Computed values

Q: What does r²SCAN give for CuInVO5 (space group P21/c, No. 14)?
A: The electron density of states mass is 18 m_e, the effective density of conduction states at 300 K is 1.9e+21 per cm³, the distance to the next conduction band of its spin is 0.00 eV, the hole mass is 12 m_e, the hole density of states mass is 7.4 m_e and the effective density of valence states at 300 K is 5.1e+20 per cm³.

Task: estimate the r2SCAN+U result for VSb3(PO4)6 (space group P1).
Answer: electron density of states mass 0.74 m_e, effective density of conduction states at 300 K 1.6e+19 per cm³, distance to the next conduction band of its spin 0.26 eV, distance to the conduction bottom of the other spin 0.00 eV, hole density of states mass 16 m_e and effective density of valence states at 300 K 1.5e+21 per cm³

Q: What does r2SCAN+rVV10 give for Cs3RbK4Br8 (space group R-3m)?
A: The electron density of states mass is 0.38 m_e, the effective density of conduction states at 300 K is 6e+18 per cm³, the distance to the next conduction band is 0.62 eV, the hole mass is 3.8 m_e, the hole density of states mass is 5.0 m_e and the effective density of valence states at 300 K is 2.8e+20 per cm³.

Q: What does r2SCAN+rVV10 give for Sr2PAt (space group R-3m, No. 166)?
A: The electron density of states mass is 1.1 m_e, the effective density of conduction states at 300 K is 2.9e+19 per cm³, the distance to the next conduction band is 1.17 eV, the hole mass is 2.9 m_e, the hole density of states mass is 4.9 m_e and the effective density of valence states at 300 K is 2.7e+20 per cm³.

Task: estimate the r2SCAN+rVV10 result for RbPbTbBr6 (space group P-31c, No. 163).
Answer: electron density of states mass 9.2 m_e, effective density of conduction states at 300 K 7e+20 per cm³, distance to the next conduction band 0.00 eV, hole mass 9.4 m_e, hole density of states mass 14 m_e and effective density of valence states at 300 K 1.4e+21 per cm³

Task: estimate the r2SCAN+rVV10 result for C3H8AgN5O2 (space group P21, No. 4).
Answer: electron density of states mass 12 m_e, effective density of conduction states at 300 K 1.1e+21 per cm³, distance to the next conduction band 0.00 eV, hole mass 4.5 m_e, hole density of states mass 3.5 m_e and effective density of valence states at 300 K 1.7e+20 per cm³

Task: estimate the r2SCAN+U result for K3CoF6 (space group C2/m, No. 12).
Answer: electron density of states mass 27 m_e, effective density of conduction states at 300 K 3.6e+21 per cm³, distance to the next conduction band of its spin 0.19 eV, hole density of states mass 24 m_e, effective density of valence states at 300 K 2.9e+21 per cm³ and distance to the next valence band of its spin 0.06 eV

Q: What does r²SCAN give for BaCu3InS4 (space group Ama2)?
A: The electron density of states mass is 0.26 m_e, the effective density of conduction states at 300 K is 3.4e+18 per cm³, the distance to the next conduction band is 0.74 eV, the hole mass is 1.1 m_e, the hole density of states mass is 2.2 m_e and the effective density of valence states at 300 K is 8.4e+19 per cm³.

Task: estimate the r²SCAN result for LiLa2ScS5 (space group Cmc21, No. 36).
Answer: electron density of states mass 0.63 m_e, effective density of conduction states at 300 K 1.3e+19 per cm³, distance to the next conduction band 0.71 eV, hole mass 1.4 m_e, hole density of states mass 1.4 m_e and effective density of valence states at 300 K 3.9e+19 per cm³

Q: What does r²SCAN give for Ba2AlUS6 (space group Fm-3m)?
A: The electron density of states mass is 5.5 m_e, the effective density of conduction states at 300 K is 3.2e+20 per cm³, the distance to the next conduction band of its spin is 0.13 eV, the hole mass is 0.77 m_e, the hole density of states mass is 2.3 m_e and the effective density of valence states at 300 K is 8.6e+19 per cm³.

Q: What does r²SCAN give for MgSnTeO6 (space group P321, No. 150)?
A: The electron density of states mass is 0.34 m_e, the effective density of conduction states at 300 K is 5e+18 per cm³, the distance to the next conduction band is 1.93 eV, the hole mass is 8.6 m_e, the hole density of states mass is 22 m_e and the effective density of valence states at 300 K is 2.6e+21 per cm³.

Task: estimate the r2SCAN+U+rVV10 result for C2H7K2NO13V2 (space group P-1, No. 2).
Answer: electron density of states mass 16 m_e, effective density of conduction states at 300 K 1.6e+21 per cm³, distance to the next conduction band 0.04 eV, hole density of states mass 23 m_e, effective density of valence states at 300 K 2.8e+21 per cm³ and distance to the next valence band 0.00 eV